Task: estimate the r2SCAN+rVV10 result for Mg3ZnSc8Se16 (P-4m2).
Answer: E_form -1.78 eV/atom

Task: estimate the HSE06+D3 result for ZrF2 (P6_3/mmc).
Answer: atomic volume 13.3 Å³/atom

Task: estimate the DFT (r2SCAN) result for Ca4Ir6O19 (I23).
Answer: total magnetic moment per atom 0.00 μB per atom

Task: estimate the hybrid DFT (HSE06) result for Bi4TeSe5 (P2/m).
Answer: calculated bandgap 0.95 eV